First-principles data

DFT (r2SCAN) run on monoclinic ZrO2 (P21/c), Ge on Zr's site next to a vacancy of O, charge -2, on the O site with 3 Zr at 2.05 to 2.16 Å (remark: the vacancy's electrons may be shared out unevenly) finished: Bader charge of Zr (one atom 4.4 Å from the defect's centre) = 2.65 e, Bader charge of O (one atom 5.1 Å from the defect's centre) = -1.30 e